{"compound": "PbSi₂Ge₃(1 0 0) surface", "space_group": "I4̄m2", "system": "6.2 Å film", "method": "GGA-PBE", "mean distance to the closest neighbouring atom [Å]": 2.532, "distance between the top and bottom atomic planes of the slab [Å]": 4.677, "shortest interatomic distance [Å]": 2.424}
{"compound": "Zr₂Ni(1 0 1) surface", "space_group": "I4/mcm", "system": "8.0 Å film", "method": "PET-OMat-S (machine-learned potential)", "surface energy γ [J/m2]": 1.63}
{"compound": "SbVS₄", "space_group": "P6̄m2", "system": "substitutional Pb impurity at the Sb site, 1 in 4", "method": "vdW-DF-cx", "remark": "doubtful: it includes the strain energy of another functional's geometry", "substitution energy E_sub [eV]": 0.66}
{"compound": "Hf2CoNi3Si4", "space_group": "C222", "method": "LDA", "magnetization M [Bohr magnetons per atom]": 0.06}
{"compound": "TaNbC₂", "space_group": "P4/mmm", "system": "substitutional Hf impurity at the Nb site, 1 in 8", "method": "GGA-PBEsol", "lattice parameter a [Å]": 3.149, "c-axis lattice parameter [Å]": 4.455, "mean distance between the dopant and its 6 nearest neighbours [Å]": 2.240, "change in cell volume per atom [%]": 0.580}
{"compound": "FeIrAl₂(1 1 0) surface", "space_group": "Fm3̄m", "system": "6.2 Å film", "method": "GGA-PBEsol", "surface energy γ [J/m2]": 2.38}
{"compound": "SnSi2CGe2", "space_group": "P3m1", "system": "Ga substituting for Sn (4-fold site), 16.7% Ga", "method": "GGA-PBE", "remark": "doubtful", "cell spin magnetic moment [μB]": 0.450, "highest spin magnetic moment among all atomic sites [μB]": 0.044}
{"compound": "HfZrP₂ICl", "system": "atomically thin sheet", "method": "GGA-PBEsol", "ionization energy [eV]": 5.58}
{"compound": "portlandite CaH₂O₂", "system": "atomically thin sheet, 1 layer", "method": "PBE0@PBE", "ionization energy [eV]": 6.73}
{"compound": "Ti5VN6", "space_group": "C2/m", "system": "(100) surface, 6.3 Å film", "method": "LDA", "average DOS within approximately ±0.2 eV of the Fermi level [states/eV per atom]": 0.440}
{"compound": "W₂MoS₆", "space_group": "Cm", "method": "rev-vdW-DF2", "calculated E_gap [eV]": 0.83}
{"compound": "Cu₄InGa₃O₈", "space_group": "P3̄m1", "system": "substitutional Cl impurity at the O site (site 3 of 4), 12.5% Cl", "method": "GGA-PBEsol", "lattice parameter a [Å]": 3.048, "c-axis lattice parameter [Å]": 24.53, "average distance from the dopant site to its nearest neighbor [Å]": 2.090, "change in cell volume per atom [%]": 6.696}